Mg8Rh2Ag in Cmmm, No. 65 by DFT-r2SCAN → width of hyperbolic range 0.00 eV, mean interband ε2 from 800 to 2500 nm 39
RuAsTe in P2_1, No. 4 by DFT-r2SCAN → hole mass (at 12° from a) 0.62 m_e, hole mass (along b) 1.2 m_e, hole mass (at 12° from the normal to the ab plane) 3.4 m_e
AgCuZnGeTe4 in I-4, No. 82 by r²SCAN+rVV10 → mean Bader basin volume (Ag) 24.3 Å³, mean Bader basin volume (Cu) 16.7 Å³, mean Bader basin volume (Zn) 17.5 Å³, mean Bader basin volume (Ge) 21.2 Å³, mean Bader basin volume (Te) 36.8 Å³
KNa2HgF6 in R3, No. 146 by DFT-r2SCAN → magnetic moment 0.10 μB/atom